DFT results

[r²SCAN+D3(BJ)] monoclinic Hf3S2Se2Te2 (C2, monoclinic), V_{Hf}⁰ center (site 1 of 3), calculated in a cell of 27 atoms (remark: doubtful: the cell, or its vacuum, may be too small for this result): avg. 1NN radial relaxation around the defect (+ outward, − inward) = 0.087 angstrom, largest host-atom relaxation distance = 0.476 angstrom
[r2SCAN meta-GGA] rhombohedral In4GaN5 (R3m, rhombohedral), V_{N}⁰ center (site 1 of 5), calculated in a cell of 30 atoms: avg. 1NN radial relaxation around the defect (+ outward, − inward) = -0.078 angstrom, largest host-atom relaxation distance = 0.091 angstrom
[r2SCAN meta-GGA] trigonal LuCuZnAs2 (P3m1, trigonal), V_{Zn}⁰ center, calculated in a cell of 30 atoms: avg. 1NN radial relaxation around the defect (+ outward, − inward) = -0.073 angstrom, largest host-atom relaxation distance = 0.126 angstrom
[r2SCAN meta-GGA] rhombohedral Sc8P3Te3S (R-3m, rhombohedral), Te_{Sc}⁰ center (5-fold site), calculated in a cell of 30 atoms: avg. 1NN radial relaxation around the defect (+ outward, − inward) = 0.024 angstrom, largest host-atom relaxation distance = 0.106 angstrom